Simulation summary

| compound | symmetry | theory | result |
|---|---|---|---|
| Nb6MnIn | Pm-3 | r2SCAN meta-GGA | mean spins by Hirshfeld partitioning (Mn) 3.19 μB |
| orthorhombic intermetallic VRh<sub>2</sub>Pt<sub>3</sub> | Fddd | r2SCAN meta-GGA | mean spins by Hirshfeld partitioning (V) 1.17 μB |
| Nb3MoMn2 | P4/mmm | r2SCAN meta-GGA | mean spins by Hirshfeld partitioning (Mn) 2.36 μB |
| orthorhombic intermetallic Mo<sub>5</sub>Cr | Cmmm | r2SCAN meta-GGA | mean spins by Hirshfeld partitioning (Cr) 1.15 μB |